DFT results

crystal, symmetry, case, method, result, lab value
ZnSiN2(11-20) slab, "R3m, #160", 6.1 Å thin film, DFT-PBEsol, surface energy σ 1.3 J/m2, -
ordered Ga0.5Al0.5N(11-20) slab, "R3m, #160", 4.7 Å thin film, PBE+D4, theoretical E_gap 1.4 eV, -
L12 Fe3Pt, Pm-3m, "(111) surface, 4.2 Å film", DFT-PBEsol, electronic density of states near the Fermi level (within about 0.2 eV) 1.272 states/eV per atom; DOS spin polarization near E_F -63.61 %; maximum spin magnetic moment on a single atom 2.773 Bohr magnetons, -
Cd2SeTe, Pmn21, "(100) surface, 8.9 Å film", DFT (LDA), theoretical E_gap 1.4 eV, -
CoCu3(001) slab, "Cmcm, #63", 5.3 Å thin film, MACE-MPA-0 (machine-learned potential), surface energy σ 1.6 J/m2, -
BeCl2, "P-3m1, #164", "freestanding sheet, layer count 2", r²SCAN+D4, CBM depth below vacuum 1.4 eV, -
MgCr2O4, "I4_1/amd, #141", "Sb at the Mg position, site fraction 1/4", DFT-PBEsol, unit-cell parameter a 5.998 angstrom; length of lattice vector c 8.277 angstrom; average nearest-neighbor distance at the 4-coordinate dopant site 2.122 angstrom; relative change in mean atomic volume 4.508 %, -
Al2AsBi(11-20) slab, "P3m1, #156", 4.2 Å thin film, MACE-MPA-0 (machine-learned potential), surface energy σ 0.4 J/m2, -
TiO2(B), "C2/m, #12", -, DFT-HSE06, theoretical min. direct gap 4.479 eV, "TiO2 (anatase, I41/amd): smallest direct gap = 3.5 eV"
antifluorite Li2S, "Fm-3m, #225", "neutral H interstitial, cell size N_atoms = 48", PBEsol+D3(BJ), theoretical highest occupied to lowest unoccupied eigenvalue gap 0.945 eV, -
ordered Ta0.5Nb0.5C(11-20) slab, "P-6m2, #187", 5.6 Å thin film, DFT-PBEsol, work function 4.1 eV, -
NbSiAs, P4/nmm, "(100) surface, 6.9 Å film", DFT-PBEsol, work function 4.5 eV, -